Calculated properties

r²SCAN predicts that a Ga atom (bonded to 4 O; to 5 O without the defect; 2.11 Å from the defect) at an O vacancy holding one H (charge +1; as H on metal; the missing O was bonded to 1 In and 2 Ga; nearest metals Ga at 1.9 Å, Ga at 2.1 Å, In at 2.3 Å, Zn at 2.8 Å and Zn at 3.1 Å) in a-InGaZnO4 (remark: such values missed their lab check; a learned potential made the glass; includes a lasting rearrangement of the glass) has a quadrupole interaction constant C_Q of the ⁷¹Ga nucleus of 20.1 MHz and a quadrupolar asymmetry of 0.60.
CCSD(T)//ωB97X-D3(BJ) gives the gas-phase dissociative electron attachment e⁻ + PO(OH) → P(OH) + O⁻ (remark: not checked against measurements) a thermochemical threshold at 0 K of 5.69 eV.
r2SCAN+rVV10 gives the reaction SiCl2(g) + H* → SiHCl2* (insertion in a surface bond) at a surface Si atom on H-terminated 4H-SiC(11-20) (periodic surface cell, 1.07 nm²) (remark: not checked against measurements) an E_ads before reaction (negative = bound) of -0.59 eV and a reaction energy ΔE, separated reactants → product of -1.66 eV.
rev-vdW-DF2 gives the formation of Ir(CH3C(O)CC(CH3)O)(acac)* and OH* from Ir(acac)2* and O* on Ir(211) (acac: acetylacetonate) (remark: this method puts whole depositions too far uphill) an energy of reaction with all species adsorbed separately of -0.28 eV.
rev-vdW-DF2 predicts that cleavage of Si2H6* into 2 SiH3* on Si-terminated WSi2(112) in its tetragonal phase (remark: not checked against measurements) has an energy of reaction with all species adsorbed separately of -1.38 eV.
HSE06 predicts that the O vacancy paired with the H interstitial in HfSiO4 (hafnium silicate) in I4_1/amd (charge 0, spin 1/2, about Cs symmetry, nucleus: H with 1 Si at 1.47 Å and 1 Hf at 2.33 Å, part of the defect, 2.8 Å from the atom with the most spin) (remark: this charge is never the stable one) has an isotropic hyperfine constant a of the ¹H nucleus of -21.9 MHz, an electron–nuclear dipolar coupling A_dip of ¹H (A∥ = A_iso + 2A_dip) of 16.7 MHz, an atomic spin population (Voronoi partitioning) of 0.209 electrons, a local s-channel spin population (PAW-sphere projection) of -0.005 electrons and a p-projected spin magnetization within the atom's PAW sphere of 0.010 electrons.
r²SCAN predicts that an In atom (neighbours O at 2.08, 2.11, 2.14, 2.16 and 2.27 Å; nearest metal Ga at 3.04 Å; 2.88 Å from the defect) at interstitial H (charge 0; as H on metal; nearest metals Zn at 1.7 Å, Zn at 2.0 Å, In at 2.9 Å, In at 3.0 Å and In at 3.2 Å) in amorphous multicomponent oxide with In, Ga and Zn cations in a mole ratio of 3:1:1 (remark: a learned potential made the glass; the structure isn't a minimum in HSE06; this form is never the stable one in HSE06) has a l = 0 component of the spin population in the atom's PAW augmentation sphere of -0.002 electrons, a p-projected spin density integrated over the atomic PAW sphere of -0.002 electrons and a l = 2 spin population in the atom's PAW augmentation sphere of 0.000 electrons.
ωB97M-V//ωB97X-D3(BJ) predicts that gaseous Hf(OMe)3(SMe) (name: (methanethiolato)trimethoxohafnium) (remark: the ion is at best metastable) has a Hf 5d weight in the excess-electron MO of the relaxed anion of 48 %, a Hf 6s weight in the excess-electron MO of the relaxed anion of 32 %, a S 3p weight in the excess-electron MO of the relaxed anion of 5 %, a share of the attached electron's orbital in the relaxed anion not accounted for by the isolated atoms' occupied shells of 9 % and a r_rms (added-electron orbital, anion at its optimized geometry) of 2.1 Å.
optB88-vdW//ωB97M-V predicts that the gas-phase reaction AlH2I → AlH + HI (remark: the same calculation in ωB97M-V missed its lab check on main-group barriers; the saddle lies below the separated products) has an enthalpy barrier at 298 K for one step of 211.4 kJ/mol.
PBEsol predicts that the band of the antisymmetric deformation of CH3 bonded to Si (16 modes per cell) on α-cristobalite SiO2(101) with 4.9 Si-CH3 per nm² (1.6 nm² cell) (remark: not checked against measurements; rough, from few k-points) has an infrared intensity per cell, sum of the two in-plane polarizations of 76 km/mol.
HSE06 predicts that interstitial Cr in B-Ta2O5 in C2/c (with the pure elements as reservoirs) (remark: a lower state may be missing; a hybrid suits this metal reservoir poorly; not checked against measurements) has a ΔHf (EF = E_VBM + Eg/2) of -3.91 eV, a ground-state defect charge for EF − EV = Eg/2 of 3 e, a formation energy in the +5 charge state with the Fermi level at the valence band maximum of -12.85 eV, a formation energy in the +4 charge state with the Fermi level at the valence band maximum of -12.23 eV, a formation energy in the +3 charge state with the Fermi level at the valence band maximum of -11.05 eV and a formation energy in the +2 charge state with the Fermi level at the valence band maximum of -6.82 eV.
BEEF-vdW on rescaled rev-vdW-DF2 geometries predicts that Cu in place of one Mo atom 4.4 Å below the Mo(110) surface (remark: the same calculation in rev-vdW-DF2 missed its lab check on pure metals) has a formation energy of substitutional Cu on the Mo site (referenced to the elemental solids) of 1.08 eV.
r2SCAN + Boltzmann transport with a constant mean free path predicts that Cu3Au-type PdCu3 (structure optimized with r2SCAN) (remark: this method missed its lab check) has a nH(295 K) from the magnitude of the mean Hall coefficient of 14.3 ×10²² cm⁻³ and a Hall mobility μH at 295 K per nanometer of mean free path of 0.541 cm² V⁻¹ s⁻¹.
r2SCAN+rVV10 gives the reaction Ru(tmm)(CO)3 → Ru(tmm)(CO)2* + CO* (Ru(tmm)(CO)3 = tricarbonyl(trimethylenemethane)ruthenium) at a full inhibitor layer of bis(dimethylamino)dimethylsilane (bound by SiMe2(NMe2)2 → SiC6H17N2* + ½ H2; 1.2 per nm²) on bare platinum(111) (simulation cell cross-section 1.67 nm²) a d(Ru–C) of the reacting pair at the TS of 2.21 Å, a d(Ru–Pt) of the reacting pair at the TS of 2.78 Å and a d(C–Pt) of the reacting pair at the TS of 2.05 Å.
PBEsol + Boltzmann transport with a constant mean free path predicts that B2 CaCd (structure optimized with r2SCAN) (remark: the same calculation in r2SCAN missed its lab check) has a low-field ordinary Hall constant at 295 K (positive if hole-like) of 0.557 ×10⁻¹⁰ m³/C.
r²SCAN gives an O atom (bonded to 1 In and 2 Ga; 3.40 Å from the defect) at interstitial H (charge +1; as a hydroxyl; nearest metals In at 2.7 Å, Ga at 2.7 Å, In at 2.7 Å, Ga at 2.8 Å and In at 2.9 Å) in non-crystalline In-Ga oxide of metal composition In:Ga = 1:1 (remark: not checked against measurements; a learned potential made the glass; includes a lasting rearrangement of the glass; without the cell's charged background, about 0.2 eV higher per unit of positive charge; with the core hole its sign may differ) a ΔEB(O 1s, initial state) with respect to the pristine-film O average of 0.32 eV and an initial-state O 1s core-level shift (CLS) from the same atom's binding energy in the pristine structure of 0.12 eV.